Simulation summary

1. methylated amorphous SiO2 (a model of SiOCH), with 2.8 Si-CH3 and 1.4 OH per nm², reaction acetone → C3H6O(CH3)* (in which the surface's Si-C bond parts, with what it took from the surface in brackets), 1.45 nm² cell, gas at 10 Pa: transition-state theory on optB88-vdW//r2SCAN+rVV10 (remark: r2SCAN+rVV10 missed its lab check on sticking probabilities; one patch of a glass that a learned potential made; the slab may have a lower form; with estimated vibrations) log10 of the first-order rate constant for reaction of the adsorbed species, in s⁻¹, at 250 °C -17.3
2. a-Si3N4 with 4.3 NH2/nm² and 4.3 NH/nm², reaction N-H* + Ru(cymene)(chd) → N-Ru(cymene)(chd·H)* (Ru(cymene)(chd) = (1,3-cyclohexadiene)(p-cymene)ruthenium) at a full inhibitor layer of acetylacetone (enol) (bound by Hacac + NH2* → C5H7O2* + NH3; 3.4 per nm²), cell footprint 1.16 nm², gas pressure set to 10 Pa: transition-state theory on HSE06-D3(BJ)//r2SCAN+rVV10 (remark: not checked against measurements; from a constrained structure, not a true saddle; its edge-sharing tetrahedra may be unusually reactive; one patch of a glass that a learned potential made; the slab has a lower form; with estimated vibrations) log10 of the first-order rate constant for reaction of the adsorbed species, in s⁻¹, at 250 °C -44.0
3. a-HfO2 with a surface OH coverage of 6.7 per nm², reaction O-H* + Ru(tmm)(CO)3 → O-Ru(CO)3(tmm·H)* (Ru(tmm)(CO)3 = tricarbonyl(trimethylenemethane)ruthenium) at a full inhibitor layer of acetylacetone (enol) (bound by Hacac + OH* → C5H7O2* + H2O; 3.3 per nm²), cell footprint 1.19 nm², gas pressure set to 10 Pa: transition-state theory on ωB97M-V//r2SCAN+rVV10 (remark: not checked against measurements; a higher saddle may lie on the way; a surface atom is drawn up, over an unknown barrier; an unconfirmed saddle; one patch of a glass that a learned potential made; with estimated vibrations) log10 of the first-order rate constant for reaction of the adsorbed species, in s⁻¹, at 250 °C -22.0
4. amorphous Al2O3 with 7.2 OH per nm², reaction Ru(tmm)(CO)3 → Ru(tmm)(CO)2* + CO (Ru(tmm)(CO)3 = tricarbonyl(trimethylenemethane)ruthenium) at a full inhibitor layer of acetylacetone (enol) (bound by Hacac + OH* → C5H7O2* + H2O; 3.6 per nm²), 1.11 nm² cell, gas at 10 Pa: transition-state theory on ωB97M-V//r2SCAN+rVV10 (remark: not checked against measurements; a higher saddle may lie on the way; a surface atom is drawn up, over an unknown barrier; an unconfirmed saddle; one patch of a glass that a learned potential made; the slab has a lower form; with estimated vibrations) log10 of the first-order rate constant for reaction of the adsorbed species, in s⁻¹, at 250 °C -10.7
5. bare W(110) surface, reaction Mo(NtBu)2(NMe2)2 → Mo(NtBu)(NMe2)2* + NtBu* (Mo(NtBu)2(NMe2)2 = bis(tert-butylimido)bis(dimethylamido)molybdenum) at a full inhibitor layer of butylphosphonic acid (bound by BuPO3H2 → PC4H10O3* + ½ H2; 5.4 per nm²), less one molecule per cell,, cell footprint 1.48 nm², gas pressure set to 10 Pa: transition-state theory on optB88-vdW//r2SCAN+rVV10 (remark: not checked against measurements; a surface atom is drawn up, over an unknown barrier; from a constrained structure, not a true saddle; the reference layer relaxed to a lower form; the top may be a constrained point on the way into the layer; with estimated vibrations) log10 of the first-order rate constant for reaction of the adsorbed species, in s⁻¹, at 250 °C -78.7